GGA-PBE gives GaAlNAs [R3m] a cell parameter a of 3.624 Å, a unit-cell parameter c of 18.09 Å, a density of 4.496 g/cm3 and a mean NN distance of 2.077 Å.
GGA-PBEsol predicts that Sb3N5 [Cmcm] has a cell parameter a of 4.013 Å, a b lattice parameter of 10.57 Å, a unit-cell parameter c of 10.37 Å, a density of 6.573 g/cm3, a mean NN distance of 2.058 Å and a minimum first-shell distance around N of 2.007 Å.
GGA-PBE gives NiPt [R-3m] a cell parameter a of 2.703 Å, a unit-cell parameter c of 25.80 Å, a density of 15.49 g/cm3 and a mean NN distance of 2.544 Å.
GGA-PBEsol predicts that ordered Cd0.5Hg0.5Te [P3m1] (P = 1.5 GPa) has a cell parameter a of 4.534 Å, a unit-cell parameter c of 7.436 Å, a density of 7.126 g/cm3, a mean NN distance of 2.778 Å and an average Hg-site bond length (4 nearest neighbors) of 2.787 Å.